- Mg₅Te₃O₁₂ (space group #146): r2SCAN+rVV10 shear modulus 38 GPa, Young's modulus 94 GPa
- LuB₃O₆ (space group #146): DFT (r2SCAN) shear modulus 85 GPa, Young's modulus 221 GPa
- Ta₂In₂SrO₇ (space group #12): r2SCAN+rVV10 shear modulus 55.4 GPa, Young's modulus 137 GPa
- Mg3Nb6O11 (space group P-3m1): DFT (PBE) shear modulus 88 GPa, Young's modulus 226 GPa
- PbCa₃ (space group #221): DFT (r2SCAN) shear modulus 28.8 GPa, Young's modulus 65 GPa
- TlYS2 (space group R-3m): r2SCAN+rVV10 shear modulus 30 GPa, Young's modulus 76 GPa
- ZnNi₂Fe₂B₄ (space group #71): DFT (r2SCAN) shear modulus 122 GPa, Young's modulus 308 GPa
- CrVGeC (space group #186): DFT (r2SCAN) shear modulus 97 GPa, Young's modulus 243 GPa
- CuTbBaS₃ (space group #63): r2SCAN+rVV10 shear modulus 34 GPa, Young's modulus 86 GPa
- Zn₂I₃Br (space group #5): r2SCAN+rVV10 shear modulus 9 GPa, Young's modulus 21 GPa
- Ni₂W₅Ta₂ (space group #139): DFT (r2SCAN) shear modulus 125 GPa, Young's modulus 325 GPa
- CrBeBO₄ (space group #12): DFT (PBE) shear modulus 139.6 GPa, Young's modulus 344 GPa
- Al₃Cu₂NiLu₃ (space group #189): DFT (r2SCAN) shear modulus 49 GPa, Young's modulus 125 GPa
- Nd3Mg13 (space group R3m): DFT (PBE) shear modulus 12 GPa, Young's modulus 31 GPa
- Nb5Ga13 (space group Cmmm): DFT (PBE) shear modulus 88 GPa, Young's modulus 213 GPa
- MgKP (space group #194), no spin: DFT (r2SCAN) shear modulus 22 GPa, Young's modulus 54 GPa
- Cr₃Ge (space group #223), no spin: DFT (r2SCAN) shear modulus 147 GPa, Young's modulus 369 GPa
- MgSiO₄H₂ (space group #14): r2SCAN+rVV10 shear modulus 137 GPa, Young's modulus 334 GPa
- MgScB (space group #164): DFT (r2SCAN) shear modulus 58 GPa, Young's modulus 138 GPa
- YCo2B2 (space group I4/mmm): DFT (r2SCAN) shear modulus 115 GPa, Young's modulus 276 GPa
- elpasolite BiKCs₂F₆: DFT (r2SCAN) shear modulus 15 GPa, Young's modulus 39 GPa
- ReCr₂O₆ (space group #162): DFT (r2SCAN) shear modulus 143 GPa, Young's modulus 362 GPa
- ZnHg₂Ir₃ (space group #123): DFT (r2SCAN) shear modulus 52 GPa, Young's modulus 143 GPa
- Cr₂Pr₂Si₄C (space group #65): DFT (PBE) shear modulus 86.3 GPa, Young's modulus 211 GPa